## V2MnPd8, (100) film, about 13 Å thick (on the ordered crystal's own axes), with Au for the outermost Pd
HSE06 results
computed bandgap energy: 0.0 eV

## ordered Sn0.25Ge0.75 in I-42d, (110) surface plane, film thickness: 6.3 Å, termination: H
r2SCAN results
E_vac − E_CBM: 3.4 eV

## ScLa2Ge2 in P4/mbm
HISS+SOC results
D(E) averaged from about 0.2 eV below to about 0.2 eV above EF: 0.531 states/eV per atom

## HgS in P42/mnm, (101) surface, 14.4 Å film
r²SCAN+D3(BJ) results
E_surf: 0.1 J/m2